Calculated properties

Calculations on gaseous Mg(NH2)2 (name: diamidomagnesium) with binary-encounter-Bethe (BEB) theory on G0W0 levels//ωB97X-D3(BJ) (remark: not checked against measurements) yield a total electron-impact ionization cross section at 70 eV of 8.98 Å², a total electron-impact ionization cross section at 100 eV of 8.58 Å², a total electron-impact ionization cross section at 200 eV of 6.66 Å², a total electron-impact ionization cross section at 500 eV of 3.84 Å² and a total electron-impact ionization cross section at 1000 eV of 2.31 Å².